First-principles data

Within DFT-HSE06, a Si dangling bond (backed by three O) with added F near the interface of nitrided SiO2 on Si(001) (5.9 Å deep in a-SiO$_{2}$, measured from interface 1) (remark: one site in one model; shallow levels aren't counted; a lower structure may be missing) is found to have a stable defect charge state q from VBM to CBM of Si of 0.00 e.

a free-standing (100) slab of polar orthorhombic (Pca21) Hf$_{0.5}$Zr$_{0.5}$O$_{2}$ with 6 cation layers (polar axis c, Hf and Zr in alternate planes, 1×2 cell, bare, doped with 2 La for Hf and 1 O vacancy per 51 Å² cell, dopants in the outermost cation layer at the face with the lower vacuum level before doping) was studied in PBEsol on r²SCAN+rVV10 geometries (remark: not checked against measurements; the doped film is only metastable), where its La solution energy with hexagonal La$_{2}$O$_{3}$ as reactant and monoclinic HfO$_{2}$ as product equals -0.473 eV per La and its vacuum-level shift on doping at the face where the level was initially higher minus that at the face where it was initially lower equals 1.83 eV.

A Na-for-Ti substitution in rutile TiO$_{2}$ [P4$_{2}$/mnm, #136] (atoms exchanged with reservoirs of the pure elements) was studied in r²SCAN with HSE06 band edges (remark: not checked against measurements), where its E$_{form}$ (E$_{F}$ at midgap) equals 6.87 eV and its most stable charge state with the Fermi level at midgap equals -3 e.

A C atom (in C3H12HfN3; bonded to 3 H and N) of the adsorbed product of the step N-Hf(NH2)(NEtMe)2* + NH3 → N-Hf(NH2)2(NEtMe)* + HNEtMe (earlier: Hf(NEtMe)4 binds at N-H and loses NEtMe as HNEtMe, then NH3 replaces the grafted group's NEtMe with NH2, releasing HNEtMe) on β-Si$_{3}$N$_{4}$(0001) (6.0 NH$_{2}$/nm², 6.0 NH/nm²) (coverage 0.67 × 10¹⁴ cm⁻²) was studied in HSE06 ΔSCF on r²SCAN+rVV10 geometries (remark: its lab check passed, but had no case like this; the product may have lower forms), where its E$_{B}$(C 1s) (adsorbate-free surface E$_{vac}$ = 0, calibrated to one experimental line) equals 289.47 eV.

gaseous Ge(OH)(acac)⁻ (doublet, anion of: (acetylacetonato)(hydroxo)germanium) was studied in ωB97X-D3(BJ), where its ZPE equals 3.383 eV.

Within RPBE + transition-state theory with r²SCAN vibrations, La1 Si2 [I4$_{1}$/amd, #141] (stoichiometric compound) (remark: the same calculation in r2SCAN missed its lab check on diffusion in compounds; leaves out a mechanism that could be faster; a lower path may exist) is found to have an activation energy for net-transport (non-tracer) diffusion of whole formula units along the c axis at 300 °C of 3.16 eV, a log10 D$_{c}$ of whole formula units (D$_{c}$ in cm²/s, net transport along c, not tracer) at 100 °C of -42.7, a log10 D$_{c}$ of whole formula units (D$_{c}$ in cm²/s, net transport along c, not tracer) at 300 °C of -27.8 and a log10 D$_{c}$ of whole formula units (D$_{c}$ in cm²/s, net transport along c, not tracer) at 400 °C of -23.7.

gaseous MoMeF2 (name: difluoro(methyl)molybdenum) was studied in B2GP-PLYP-D3(BJ)//ωB97X-D3(BJ) (remark: not checked against measurements; spin-contaminated), where its electron affinity at the fixed neutral geometry equals 0.69 eV.

Within ωB97M-V//r²SCAN+rVV10 with a CCSD(T) cluster correction, the reaction O-H* + SiMe3Cl → O-SiMe3* + HCl (first ligand exchange) on amorphous SiO$_{2}$ surface bearing 4.1 OH groups per nm² (1.45 nm² surface cell) (remark: r2SCAN+rVV10 missed its lab check on barriers; one patch of a glass that a learned potential made; the reference surface relaxed to a lower form) is found to have a surface reaction barrier from the adsorbed reactant, E$_{act}$ of 1.38 eV, an apparent barrier referenced to separated reactants of 0.56 eV, an energy barrier of the reverse surface reaction, from adsorbed products of 1.15 eV and an overall energy barrier including desorption (largest rise from any state to a later one) of 1.38 eV.

Within HSE06 on r²SCAN geometries, an O atom (bonded to 2 In and 1 Zn; 2.90 Å from the defect) at an O vacancy holding two H (charge 0; as two H on metals; the missing O was bonded to 2 Ga and 1 Zn; nearest metals Ga at 1.9 Å, Zn at 1.9 Å, Ga at 2.2 Å, Ga at 2.8 Å and In at 3.6 Å) in amorphous oxide with a metal composition of In:Ga:Zn = 2:1:1 (remark: such values missed their lab check; a learned potential made the glass; includes a lasting rearrangement of the glass) is found to have a ¹⁷O QCC (C_Q) of 5.86 MHz.

an adsorbed molybdenum cluster of 6 atoms on clean TiN(100) (lowest-energy geometry found, no chemical reaction with the support) was studied in r²SCAN+rVV10 (remark: this method missed its lab check), where its energy released per atom when isolated adatoms aggregate into the cluster (positive if exothermic) equals 2.10 eV, its ΔE per atom relative to bulk metal equals 1.90 eV, its cluster binding energy per atom with respect to atoms in vacuum (> 0 if bound) equals 4.09 eV, its ΔE of fission into supported clusters of size 4 and 2 equals 2.46 eV and its ΔE of fission into supported clusters of size 3 and 3 equals 3.84 eV.

Within (RPA+rSE)@PBEsol//r²SCAN+rVV10, the reaction O(surface) + 2 HBr(g) → 2 Br(surface) + H2O(g) on ($\bar{1}$11) surface of monoclinic HfO$_{2}$, bare at first, after ligand exchange of 5.3 O per nm² at a ratio of 2 Br per O (1.31 nm² surface cell) (remark: not checked against measurements; a rebuilt layer, which a real surface needn't reach; rSE may overbind here) is found to have an average reaction energy from zero to this coverage of -0.84 eV.

B1 Nb1 Ru1 [Pmma, #51] (r2SCAN-optimized geometry with lattice parameters b < c < a) was studied in LAK + Boltzmann transport with a constant mean free path (remark: the same calculation in r2SCAN missed its lab check; a component's sign depends on the scattering that is assumed; so anisotropic that a polycrystal's value can lie far from the mean), where its ordinary Hall coefficient for B ∥ a and ω$_{cτ}$ ≪ 1 at 295 K (R$_{H}$ < 0 for electrons) equals -0.457 ×10⁻¹⁰ m³/C, its ordinary low-field Hall coefficient R$_{H}$ for B ∥ b at 295 K (negative for electrons) equals -10.9 ×10⁻¹⁰ m³/C, its ordinary Hall coefficient R$_{0}$ in the low-field limit (T = 295 K, H ∥ c, negative for electrons) equals -3.68 ×10⁻¹⁰ m³/C and its orientationally averaged weak-field ordinary Hall coefficient at 295 K equals -5.00 ×10⁻¹⁰ m³/C.

Within RPBE on rescaled r²SCAN geometries, a free-standing 4.91 nm thick (111) film of Co1 Si2 [Fm$\bar{3}$m, #225] (48-atomic-layer slab, both surfaces Si-terminated, unrelaxed spacing of 0.77 Å to the subsurface Co layer, T = 300 K, transport along [1$\bar{2}$1]) (remark: not checked against measurements) is found to have a conductance per unit width in the ballistic limit of 46.8 G₀/nm, an area-normalized ballistic conductance of 0.728 ×10¹⁵ S/m², a conductance per unit cross section relative to bulk in the ballistic limit of 0.913 and a bulk-normalized conductivity (CRTA, same τ as bulk) of 0.762.

the reaction H2* → 2 H* on Mo(321) precovered with 5.4 SiCl per nm² (1.11 nm² cell) was studied in harmonic transition-state theory on optB88-vdW//rev-vdW-DF2 (remark: the same calculation in rev-vdW-DF2 missed its lab check on clean surfaces' barriers; an adsorbed state may be short-lived; the layer is metastable), where its log10 k$_{b}$ (s⁻¹ per site, unit coverages) at 300 °C equals 5.5.

Within r²SCAN+rVV10, the reaction Cl* + H* → HCl(g) (recombinative desorption) at neighbouring atoms of two dimers in one row (Si-Cl and Si-H) on otherwise clean Si$_{0.25}$Ge$_{0.75}$(001)-(2×1) coherently strained to Si (−3.0% strain) (2.36 nm² surface cell) (remark: this method missed its lab check on barriers; a state with two lone dangling bonds may have a lower, spin-polarized form; one random arrangement of the alloy; the saddle may be that of another motion) is found to have an activation energy E$_{a}$ of 2.32 eV, an energy barrier of the reverse surface reaction, from adsorbed products of 0.06 eV and an overall energy barrier including desorption (largest rise from any state to a later one) of 2.65 eV.

the elementary step CCHCHCCHC* → CCHCHC* + CHC* on Rh(111) at an I precoverage of 3.0 nm⁻² (surface cell area 1.01 nm²) was studied in rev-vdW-DF2 (remark: not checked against measurements), where its ΔE of reaction with adsorbates at infinite separation equals 0.09 eV.

Within PBEsol (partly with r²SCAN force constants) + T-matrix and Boltzmann transport, Zr on Sn's site in rutile SnO2 [P42/mnm] (neutral, 1e20 defects/cm³, 300 K, relaxation-time approximation) (remark: the same calculation in r2SCAN missed its lab check) is found to have a frequency below which phonons contribute 50% of κ$_{L}$ of 3.0 THz and a phonon mean-free-path threshold below which 50% of heat conduction occurs of 65 nm.

Within r²SCAN+rVV10, Si-substituted polar orthorhombic ZrO$_{2}$ (6.25% of cation sites) with plane-by-plane dopant filling of adjacent cation planes normal to the Pca2_1 c axis (Zr$_{30}$Si$_{2}$O$_{64}$ supercell, zero stress) (remark: not checked against measurements) is found to have a lattice parameter a of 5.302 Å, a lattice constant b of 5.039 Å and a c lattice parameter of 5.064 Å.

Within PBE0-D3(BJ)//ωB97X-D3(BJ), the gas-phase silylation NbF5 + SiH2Cl2 → Nb(SiHCl2)F4 + HF (remark: not checked against measurements) is found to have an activation enthalpy ΔH‡ at 298 K for the singlet pathway from isolated reactants of 151.9 kJ/mol.

An O atom (bonded to 3 In and 1 Ga; 3.90 Å from the defect) at an O vacancy (charge +2; the missing O was bonded to 3 In and 1 Ga; nearest metals Ga at 2.1 Å, In at 2.3 Å, In at 2.6 Å, In at 2.6 Å and Ga at 3.3 Å) in a-InGaZnO$_{4}$ at a low density of 5.53 g/cm³ was studied in LAK on r²SCAN geometries (remark: such values missed their lab check; a learned potential made the glass; includes a lasting rearrangement of the glass; the sign means little, as η is near 1), where its ¹⁷O QCC (C_Q) equals -2.00 MHz.

Within r²SCAN+rVV10, a C atom (bonded to 3 H and Si; one of 3 alike) of intact adsorbed SiMe3(NMe2) on (2×2) phase of fcc-site O on Ir(111) at 1/4 ML coverage (coverage 0.98 × 10¹⁴ cm⁻²) (remark: at best metastable, as a reacted form is lower) is found to have a bonded C–H distance of 1.09 Å, a bonded C–Si distance of 1.86 Å and a Δz above the uppermost heavy atom of the adsorbate-free surface of 2.7 Å.

Slip by [0001] on (10-10) in C1 Si1 [P6$_{3}$mc, #186] (interplanar spacing 1.78 Å at the slip plane) was studied in LDA on r²SCAN geometries (remark: not checked against measurements), where its unstable stacking-fault energy, relaxed only along the normal equals 4492 mJ/m².

the CN adlayer on the Si-terminated NiSi$_{2}$(111) surface (surface cell area 1.15 nm²) was studied in rev-vdW-DF2 (remark: the surface itself rearranges; lies above a mixture of thinner and denser layers in rev-vdW-DF2; may be far too high, as forms that rebuild the surface were set aside), where its work function at a coverage of 11.3 per nm² equals 8.32 eV, its average net Bader charge on each adsorbate at 11.3 nm^-2 equals -0.86 e, its work function at a coverage of 14.8 per nm² equals 8.45 eV and its average net Bader charge on each adsorbate at 14.8 nm^-2 equals -1.38 e.

Within DFT-r2SCAN, a missing La atom paired with a N-for-O substitution in hexagonal La$_{2}$O$_{3}$ [P$\bar{3}$m1, #164] (charge state +2, at the O site coordinated by 4 La at 2.37–2.45 Å) (remark: such values missed their lab check) is found to have an O 1s XPS binding energy shift from the pristine host (initial-state approximation, one atom 1.6 Å away from the defect center) of 3.81 eV, an O 1s XPS binding energy shift from the pristine host (initial-state approximation, one atom 2.0 Å away from the defect center) of 3.93 eV, an O 1s XPS binding energy shift from the pristine host (initial-state approximation, one atom 3.0 Å away from the defect center) of -0.14 eV, an O 1s XPS binding energy shift from the pristine host (initial-state approximation, one atom 3.1 Å away from the defect center) of -0.27 eV, an O 1s XPS binding energy shift from the pristine host (initial-state approximation, one atom 3.3 Å away from the defect center) of -0.08 eV and an O 1s XPS binding energy shift from the pristine host (initial-state approximation, one atom 3.4 Å away from the defect center) of 0.29 eV.